DFT results

DFT-r2SCAN run on ordered Sn₀.₂₅Ge₀.₆₂₅Si₀.₁₂₅ [#160], neutral Si-on-Ge antisite defect (site 2 of 5), 32-atom cell finished: average outward breathing displacement of the defect's nearest neighbours = -0.030 angstrom, maximum host-atom displacement Δr_max = 0.034 angstrom
PBE+D3(BJ) run on TaMo₃Se₈ [#187], neutral Se-site vacancy (site 3 of 4), 36-atom cell finished: average outward breathing displacement of the defect's nearest neighbours = 0.005 angstrom, maximum host-atom displacement Δr_max = 0.070 angstrom
DFT-PBEsol run on TiSi₂O₆ [#21], neutral O-site vacancy (next to 2 Si), 36-atom cell finished: average outward breathing displacement of the defect's nearest neighbours = -0.306 angstrom, maximum host-atom displacement Δr_max = 0.348 angstrom
DFT-PBE run on B₂NP [#156], neutral B-site vacancy (3-fold site), 36-atom cell finished: average outward breathing displacement of the defect's nearest neighbours = 0.416 angstrom, maximum host-atom displacement Δr_max = 0.510 angstrom
DFT-PBE run on W₃MoGeSi₇ [#107], neutral Ge-on-W antisite defect (next to 2 Ge and 8 Si), 24-atom cell finished: average outward breathing displacement of the defect's nearest neighbours = 0.058 angstrom, maximum host-atom displacement Δr_max = 0.081 angstrom
DFT-PBE run on ordered Sn₀.₅Ge₀.₅O₂ [#65], neutral Sn-site vacancy, 24-atom cell finished: average outward breathing displacement of the defect's nearest neighbours = 0.059 angstrom, maximum host-atom displacement Δr_max = 0.159 angstrom
DFT-r2SCAN run on GaAlPAs [Pmm2], neutral As vacancy, 32-atom cell finished: average outward breathing displacement of the defect's nearest neighbours = -0.236 angstrom, maximum host-atom displacement Δr_max = 0.426 angstrom
PBE+D3(BJ) run on MoSSe [P3m1], neutral S vacancy (site 2 of 4), 36-atom cell finished: average outward breathing displacement of the defect's nearest neighbours = 0.005 angstrom, maximum host-atom displacement Δr_max = 0.086 angstrom
DFT-PBEsol run on NbVC [#156], neutral vanadium-site vacancy, 27-atom cell finished: average outward breathing displacement of the defect's nearest neighbours = 0.059 angstrom, maximum host-atom displacement Δr_max = 0.071 angstrom
DFT-PBEsol run on La2Pd2ZnSn [Pc], neutral La-on-Zn antisite, 24-atom cell finished: average outward breathing displacement of the defect's nearest neighbours = -0.073 angstrom, maximum host-atom displacement Δr_max = 0.757 angstrom
DFT-PBEsol run on In3GaN4 [P3m1], neutral In-on-Ga antisite (site 2 of 2), 48-atom cell finished: average outward breathing displacement of the defect's nearest neighbours = 0.160 angstrom, maximum host-atom displacement Δr_max = 0.166 angstrom
DFT-PBEsol run on ThCr4Al8 [I4/mmm], neutral Th-on-Al antisite (12-fold site), 26-atom cell finished: average outward breathing displacement of the defect's nearest neighbours = 0.082 angstrom, maximum host-atom displacement Δr_max = 0.244 angstrom
DFT-PBE run on BaSrF4 [Pmn21], neutral F vacancy (next to 3 Ba and 1 Sr), 24-atom cell finished: average outward breathing displacement of the defect's nearest neighbours = -0.002 angstrom, maximum host-atom displacement Δr_max = 0.077 angstrom
DFT-PBEsol run on ordered Zr₀.₅Hf₀.₅O₂ [#115], neutral Hf-on-Zr antisite defect, 48-atom cell finished: average outward breathing displacement of the defect's nearest neighbours = -0.016 angstrom, maximum host-atom displacement Δr_max = 0.017 angstrom
DFT-PBEsol run on Ta₂TiC₃ [#139], neutral Ta-site vacancy, 30-atom cell finished: average outward breathing displacement of the defect's nearest neighbours = 0.045 angstrom, maximum host-atom displacement Δr_max = 0.105 angstrom
PBE+D3(BJ) run on Zr₂Sn₂S₃Se₅ [#1], neutral Zr-site vacancy (next to 2 S and 4 Se), 24-atom cell finished: average outward breathing displacement of the defect's nearest neighbours = -0.164 angstrom, maximum host-atom displacement Δr_max = 1.263 angstrom
DFT-PBE run on ordered Hf₀.₂₅Zr₀.₇₅O₂ [#115], neutral Zr-site vacancy (site 1 of 2), 48-atom cell finished: average outward breathing displacement of the defect's nearest neighbours = 0.104 angstrom, maximum host-atom displacement Δr_max = 0.188 angstrom
DFT-PBEsol run on CoNi₃Si₄ [#6], neutral Ni-site vacancy (site 2 of 3), 32-atom cell finished: average outward breathing displacement of the defect's nearest neighbours = -0.046 angstrom, maximum host-atom displacement Δr_max = 0.211 angstrom
DFT-PBEsol run on tin nitride (Sn₃N₄) [#159], neutral N-site vacancy (site 1 of 4), 28-atom cell finished: average outward breathing displacement of the defect's nearest neighbours = -0.095 angstrom, maximum host-atom displacement Δr_max = 0.165 angstrom
DFT-PBEsol run on GaAlNAs [#156], neutral N-site vacancy (next to 1 Al and 3 Ga), 32-atom cell finished: average outward breathing displacement of the defect's nearest neighbours = -0.016 angstrom, maximum host-atom displacement Δr_max = 0.242 angstrom
DFT-PBEsol run on GaAl₅P₆ [#156], neutral Al-site vacancy (site 5 of 5), 36-atom cell finished: average outward breathing displacement of the defect's nearest neighbours = -0.178 angstrom, maximum host-atom displacement Δr_max = 0.202 angstrom
DFT-PBEsol run on rutile titanium dioxide [#136], neutral O-site vacancy, 24-atom cell finished: average outward breathing displacement of the defect's nearest neighbours = 0.330 angstrom, maximum host-atom displacement Δr_max = 0.392 angstrom
DFT (LDA) run on Ba2CaWO6 [I4/m], neutral Ba vacancy, 30-atom cell finished: average outward breathing displacement of the defect's nearest neighbours = 0.087 angstrom, maximum host-atom displacement Δr_max = 0.294 angstrom
DFT-PBE run on SnGeSiN₄ [#6], neutral Sn-site vacancy (site 1 of 2), 28-atom cell finished: average outward breathing displacement of the defect's nearest neighbours = -0.221 angstrom, maximum host-atom displacement Δr_max = 0.511 angstrom